Simulation summary

BaCu2Te2 (P-3m1), on the lattice of SrCu2Te2 | DFT (PBEsol) (remark: without LO-TO splitting) | highest zone-center phonon 176 cm⁻¹
Ag₂FO₂Rh (P3̄m1) | r²SCAN+D3(BJ) (remark: doubtful) | hole mass (harmonic mean over directions) 0.896 m_e
PbS₂Sn (Pmmn), in the PbSnSe₂ lattice | r2SCAN meta-GGA | mean distance to the nearest neighbour 2.773 Å | mean distance from the S site to its 6 nearest neighbours 3.062 Å
Al₃As₄Ga₂P (Imm2), pressurized to 0.5 GPa | PET-OMAD-S (machine-learned potential) | volume 22.1 Å³ per atom